| Compound | System | Functional | Remark | Distance from the Sc atom to its nearest neighbour, N (charge -5) [Å] | Displacement of the Sc atom from the lattice site (charge -5) [Å] |
|---|---|---|---|---|---|
| α-silicon nitride | Sc_Si, on the 6c site with 4 N neighbours at a mean 1.74 Å | DD-RSH-CAM | this charge state isn't settled | 1.99 | 0.25 |